Computed values

Formula	System	Functional	Remark	1D anharmonic fundamental frequency along this mode [cm⁻¹]	First overtone ν_02 (anharmonic) [cm⁻¹]	Anharmonic fundamental frequency with H replaced by D [cm⁻¹]	Frequency ratio r = ω_H/ω_D including anharmonicity	Anharmonic frequency shift relative to the harmonic value [%]
cubic aluminium arsenide	arsenic vacancy next to a hydrogen interstitial defect, charge +2, C3v symmetry, local vibrational mode: the highest of 3, mainly a stretch of Al-H	r2SCAN meta-GGA	the neighbours' giving way would lower it by roughly 1%	1444	2797	1057	1.366	-5.9